First-principles data

An O atom (bonded to 4 Zn; 2.48 Å from the defect) at an O vacancy with one H 2.2 Å away (charge -1; as H on metal; the missing O was bonded to 4 Zn; the metals nearest to the vacant site are Zn at 1.6 Å, Zn at 1.6 Å, Zn at 1.9 Å, Zn at 2.3 Å and Zn at 3.4 Å) in amorphous In-Zn oxide (In:Zn = 1:5) was studied in r2SCAN meta-GGA (remark: such values missed their lab check; a learned potential made the glass; it may ionize in a larger cell; metals trap two of the electrons, and in HSE06 such forms are almost never as stable as charge +1), where its C_Q (e²qQ/h) of ¹⁷O equals -1.54 MHz and its asymmetry parameter η of the electric field gradient tensor equals 0.80. H in an interstitial position paired with a Zr-site vacancy in zircon (ZrSiO4) (charge -1, atom: O with 1 H at 0.98 Å, 1 Si at 1.64 Å and 1 Zr at 2.31 Å, 1.0 Å from the defect) was studied in HSE06 ΔSCF on r2SCAN geometries (remark: such values missed their lab check), where its O 1s BE shift vs. pristine crystal equals 1.32 eV. Within DD-RSH-CAM, K on the In site in InSb (remark: a further charge may be stable; this method missed its lab check) is found to have an only thermodynamically stable charge state of 0.00 e. Within HSE06 hybrid DFT, Cu on the Al site in ordered Ga0.25Al0.75P in P-43m, cubic (an ordered alloy) (remark: less sure for a partly filled d or f shell; a charge may not be stable; this method missed its lab check) is found to have a (0/+) thermodynamic transition level above the valence band edge of 0.05 eV and a (0/+) thermodynamic transition level below the conduction band edge of 2.25 eV. Within optB88-vdW//rev-vdW-DF2, the decomposition of adsorbed SiH3N(C(CH3)(NCH(CH3)2))(CH(CH3)2) to adsorbed SiH2N(C(CH3)(NCH(CH3)2))(CH(CH3)2) and adsorbed H on Cu(111) (remark: the same calculation in rev-vdW-DF2 missed its lab check; a lower, chelated state may have been missed) is found to have a forward activation barrier from the adsorbed reactant of 0.06 eV. Within r2SCAN meta-GGA, an O atom (bonded to 3 Ga at 1.84 to 2.10 Å) in amorphous form of Ga2O3 (defect-free, quenched sample 8) (remark: such values missed their lab check; a learned potential made the glass) is found to have a C_Q (e²qQ/h) of ¹⁷O of 5.18 MHz and an asymmetry parameter η of the electric field gradient tensor of 0.40. Within rev-vdW-DF2, an ordered monolayer of the alcohol C4H10O (R-OH → RO* + ½ H2, R = butyl) on clean Au(111) single-crystal surface (4.58 molecules per nm², 1 per cell) (remark: this kind of calculation missed its lab check; such changes were mostly too negative; without the herringbone reconstruction) is found to have a work function shift relative to the uncoated surface of -0.92 eV. Within LC-ωPBE-D3(BJ)/SMD//B3LYP-D4 with no outer waters and a literature proton hydration energy, the reaction [Y(H3SiO4)(H2O)7]²⁺ ⇌ [Y(H3SiO4)(OH)(H2O)6]⁺ + H⁺ in aqueous solution (ligand, in any protonation state: silicate) (remark: the same calculation in ωB97M-V/SMD missed its lab check; the method's mean absolute error on like measurements is 4.1 log units) is found to have an acidity constant pK_a at 25 °C of 9.6. Within HSE06 on r2SCAN geometries, GaP (F-43m) at 6.25% Ge occupancy of the P site (1.5×10²¹ Ge atoms per cm³) (periodic array of neutral dopants, at the undoped r2SCAN lattice, no spin-orbit coupling) (remark: not checked against measurements) is found to have a ΔE on doping of the lowest split VBM level of -0.754 eV, a spectral weight (SW) of the lowest of the levels split from the top of the valence band of 14 %, a change in energy with doping of the next-to-lowest level arising from valence band edge splitting of 0.336 eV and a spectral weight in the next-to-lowest level arising from valence band edge splitting of 85 %. Within HSE06 hybrid DFT, Pt on the Al site in AlN (charge -1, spin 1, about Cs symmetry) is found to have a spin population summed over all Al atoms of 0.10 electrons, a spin population summed over all N atoms of 0.75 electrons and a spin population summed over all Pt atoms of 1.15 electrons. P6_3mc ZnO with a substitutional P_Zn concentration of 5.9×10²⁰ cm⁻³ (1.39% of Zn sites) (periodic array of neutral dopants, at the undoped r2SCAN lattice, site symmetry 3m, no spin-orbit coupling) was studied in LAK on r2SCAN geometries (remark: the same calculation in HSE06 missed its lab check), where its Drude effective mass in the c direction of the dopant-free host with the same number of electrons in rigid bands equals 0.508 mₑ and its optical mass tensor component normal to c for undoped host bands rigidly filled to the same electron density equals 0.526 mₑ. Within binary-encounter-Bethe (BEB) theory on G0W0 levels//ωB97X-D3(BJ), gaseous B2(OH)4 (name: tetrahydroxydiboron) (remark: not checked against measurements) is found to have an electron-impact TICS at 12 eV of 0.0645 Å², an electron-impact TICS at 15 eV of 0.764 Å², an electron-impact TICS at 20 eV of 2.83 Å², an electron-impact TICS at 30 eV of 6.35 Å², an electron-impact TICS at 50 eV of 9.78 Å² and an electron-impact TICS at 70 eV of 10.9 Å². An In atom (bonded to 5 O; 3.94 Å from the defect) at an O vacancy holding one H (charge -1; as H on metal; the missing O was bonded to 3 Zn; nearest metals Zn at 1.7 Å, Zn at 1.7 Å, Zn at 2.8 Å, Zn at 3.1 Å and In at 3.1 Å) in amorphous In-Zn mixed oxide with a molar In-to-Zn ratio of 1:2 was studied in r2SCAN meta-GGA (remark: not checked against measurements; a learned potential made the glass; it may ionize in a larger cell; metals trap two of the electrons, and in HSE06 such forms are almost never as stable as charge +1; includes a lasting rearrangement of the glass; without the cell's charged background, about 0.2 eV higher per unit of positive charge; with the core hole its sign may differ), where its In 1s binding energy shift in the initial-state approximation, relative to the In mean in the pristine film equals -0.20 eV and its initial-state In 1s core-level binding energy shift relative to the same atom in the defect-free structure equals -0.70 eV. An ordered monolayer of the carboxylic acid C13H23F3O2 (R-COOH → RCOO* + ½ H2, R = 12,12,12-trifluorododecyl) on unfunctionalized NiAl(110) (2.89 molecules per nm², 1 per cell) was studied in r2SCAN+rVV10 on rev-vdW-DF2 geometries (remark: this kind of calculation missed its lab check; such changes were mostly too negative), where its work function shift relative to the uncoated surface equals -1.19 eV. Interstitial O paired with Mo on the In site in bixbyite In2O3 (charge +3, on the In site with 6 O at 2.13 to 2.23 Å) was studied in r2SCAN meta-GGA (remark: such values missed their lab check), where its O 1s initial-state CLS (binding-energy scale, perfect-crystal reference) of one atom at a distance of 2.9 Å from the defect centre equals 1.87 eV, its O 1s initial-state CLS (binding-energy scale, perfect-crystal reference) of one atom at a distance of 3.5 Å from the defect centre equals 1.01 eV, its initial-state O 1s core-level binding-energy shift relative to the perfect crystal (single atom 3.6 Å from the defect center, lower value of the 2 inequivalent sites at that distance) equals 0.85 eV, its initial-state ΔE_B(O 1s) w.r.t. perfect crystal (one atom at r = 3.6 Å from defect center, higher-valued of 2 site types at this r) equals 0.91 eV and its O 1s initial-state CLS (binding-energy scale, perfect-crystal reference) of one atom at a distance of 4.0 Å from the defect centre equals 1.12 eV. The recoil ejection of SiH from the surface of Si(100)-2×1 fully covered by H-Si-Si-H dimers (kick 50° from the outward normal at a random open azimuth to the group SiH as a whole, which has 3 Si-Si bonds to the surface and whose Si lies 1.39 Å below the highest atom, 1.18 nm² cell at 0 K, one trajectory after a recoil of 10.14 eV, the departing fragment being the kicked atoms with any ligands that hung on them, less any that have broken away) was studied in r2SCAN molecular dynamics, where its F_max, restoring force on the departing fragment equals 2.76 eV/Å and its upward displacement of the departing fragment at the peak retarding force equals 0.95 Å. Interstitial Pt in wurtzite GaN in P63mc (charge +3, spin 1/2, about C1 symmetry, nucleus: Ga with 4 N at 1.82 to 2.08 Å and 1 Pt at 2.40 Å, 2.4 Å from the atom with the most spin) was studied in DD-PBE0 on HSE06 geometries (remark: this charge is never the stable one), where its ⁶⁹Ga quadrupolar coupling constant C_Q equals -60.1 MHz and its net unpaired spin inside the atomic Voronoi polyhedron equals -0.004 electrons. Within GGA-PBEsol, the band of the O-H stretch of weakly hydrogen-bonded OH bonded to Hf (one mode per cell) at the reacting site before the step O-Hf(C5H5)(OH)2* + H2O → O-Hf(OH)3* + CpH (earlier: HfCp(NMe2)3 binds at O-H and loses NMe2 as HNMe2, then H2O replaces the grafted group's NMe2 with OH, releasing HNMe2 (twice)) on hydroxylated (101) face of α-cristobalite SiO2 with 4.9 OH nm⁻² present as single silanols (1.6 nm² cell) (remark: not checked against measurements; rough, from few k-points) is found to have an in-plane infrared intensity I_x + I_y per cell of 460 km/mol. One Ne atom in amorphous TiSi2O6 (at one cell's lowest site, centred 3.03 Å from the nearest atom of the undisturbed glass, closest contact Ne to O 3.03 Å) was studied in r2SCAN+rVV10 (remark: not checked against measurements; a learned potential made the glass), where its solution energy E_sol (gas-phase reference, negative = bound) equals -0.15 eV and its zero-point energy correction to the solution energy equals 0.01 eV. Within LAK on r2SCAN geometries, an O atom (bonded to 2 In and 2 Zn; 3.11 Å from the defect) at an O vacancy holding two H (charge +2; as one H on metal and a hydroxyl; the missing O was bonded to 1 In and 3 Zn; nearest metals In at 1.9 Å, Zn at 2.2 Å, Zn at 2.2 Å, Zn at 2.3 Å and In at 3.3 Å) in amorphous In-Zn mixed oxide with a molar In-to-Zn ratio of 1:3 (remark: such values missed their lab check; a learned potential made the glass) is found to have a C_Q (e²qQ/h) of ¹⁷O of -2.59 MHz. La on Hf's site next to Si on Hf's site in HfSiO4 in I41/amd (charge -2, spin 1/2, about C1 symmetry, nucleus: Hf with 8 O at 2.00 to 2.36 Å, 3.94 Å from the atom with the most spin) was studied in PBEsol on HSE06 geometries (remark: the isotropic part lacks core polarization), where its ¹⁷⁷Hf isotropic hyperfine parameter a_iso equals -1.24 MHz and its ¹⁷⁷Hf anisotropic hyperfine parameter b (A∥ = a + 2b) equals -0.12 MHz. Within HSE06 hybrid DFT, O vacancy with added F near the amorphous ZrO2/amorphous Al2O3 interface (1.9 Å into the amorphous Al2O3 from interface 1) (remark: one site in one model; a lower structure may be missing; not checked against measurements) is found to have a dissociation energy for release of a free F atom, E_F = E_VBM of a-ZrO2 of 1.37 eV and an energy released on binding a free F atom, with the Fermi level at mid-gap of amorphous ZrO2 of 3.90 eV. A C-site vacancy paired with a Si-on-C antisite in 4H-SiC in P63mc, hexagonal (on the quasi-cubic site of C and the quasi-cubic site of C, net spin 0 μB at charge +2 and 1 μB at charge +1) was studied in r2SCAN meta-GGA (remark: such values missed their lab check), where its spectral width of the emission at T = 0 K (e⁻ capture, initial q = +2) equals 0.36 eV. Within ωB97M-V/C-PCM//B3LYP-D4, Al–Sb bond scission in AlCl2(H2O)-SbH2, a molecular model of AlSb, via acidic hydrolysis with H3O⁺ in water (3 further explicit waters, etchant at 1 mol/L, hydrolysis) (remark: this method missed its lab check; the change with temperature is unreliable; the metal has fewer neighbors than in many solids, so may react far more easily than its film; the metal may hold too few waters; ωB97M-V's barriers on metals are below measured ones) is found to have a lg(k/s⁻¹) per bond from Eyring theory at 80 °C and c(etchant) = 1 mol/L of 6.5 and a lg(k/s⁻¹) per bond from Eyring theory at 160 °C and c(etchant) = 1 mol/L of 5.8. diffusion of the interstitial H along the coincidence interface of tetragonal WSi2(110) with Ta-terminated WC-type TaN(0001) (matched at 4:9 surface cells, rotated by 0.2°, TaN strained by 3.1% and 2.3%) was studied in GGA-PBEsol (remark: the same calculation in r2SCAN missed its lab check; an idealized interface), where its energy of the defect at the boundary minus that of the same defect in bulk WSi2 equals -1.34 eV. Pd on the Si site in Ni3Si in Pm-3m, cubic was studied in r2SCAN meta-GGA (remark: not checked against measurements), where its dissolution energy of Pd with elemental bulk Pd and Si as reference states equals 3.00 eV. Within r2SCAN+rVV10 on r2SCAN geometries, Rh_i in amorphous Ge2As3Se5 (charge +1, Fermi level at mid-gap, mean over cells' lowest sites) (remark: not checked against measurements; a learned potential made the glass; the guest binds to a flaw of the glass in some cells) is found to have an insertion energy relative to bulk Rh of -0.16 eV and a solution energy relative to an isolated Rh atom of -5.95 eV. Within HSE06 hybrid DFT, a C dangling bond (backed by three Si, a C adatom over a second-layer C) with B in place of the C near the interface of SiO2 on the polar faces of 4H-SiC (0.4 Å into the amorphous SiO2 from interface 1, the Si face, (0001), of 4H-SiC against SiO2) (remark: one site in one model; this method missed its lab check) is found to have an isotropic HFCC (11B) of the atom with the largest spin population, charge state -1 of 401.1 MHz. Within RPBE//rev-vdW-DF2, the surface step Ir(cyclo[CCH2CH2CHCHCH2CH2CH])* → Ir* + cyclo[CCH2CH2CHCHCH2CH2CH]* on N-precovered Ir(111) (3.9 N nm⁻²) (1.03 nm² cell) (remark: the layer rearranges into a higher form than its reference, and a lower one may exist; a lower path may have been missed; DFT didn't follow the whole path; the saddle is mainly another motion than the bond's breaking) is found to have a reverse activation energy relative to the separately adsorbed products of 1.55 eV. the aqueous cleavage of the Ge-Si bond of Ge(SiH3)3-SiH3 (a cluster model of SiGe) by OH⁻ with N(CH3)4⁺ (3 further explicit waters, etchant at 1 mol/L, its parts already together, direct path with no adduct) was studied in B3LYP-D4/C-PCM (remark: this method missed its lab check; ωB97M-V's barriers for Ge and SiGe are far above those from measured etch rates), where its free-energy increase ΔG at 25 °C between the two states identified by ωB97M-V as setting the barrier equals 130.4 kJ mol⁻¹. the gas-phase dissociation CoH(iPr-amd)⁺ → Co(iPr-amd) + H⁺ (iPr-amd: N,N'-diisopropylacetamidinato) was studied in ωB97M-V//ωB97X-D3(BJ) (remark: not checked against measurements; a ground state's spin is unsure), where its dissociation energy at 0 K equals 9.23 eV. Within r2SCAN on HSE06 geometries, F on the O site paired with Al on the Si site in sinoite (Si2N2O) (charge -1, spin 1/2, about C1 symmetry, nucleus: Si with 3 N at 1.75 to 1.78 Å and 1 F at 1.93 Å, with the most spin) (remark: this charge is never the stable one; the isotropic part lacks core polarization) is found to have an isotropic part of the ²⁹Si hyperfine tensor of -690 MHz and a silicon-29 dipolar hyperfine coupling constant (A∥ − A_iso)/2 of -40.6 MHz.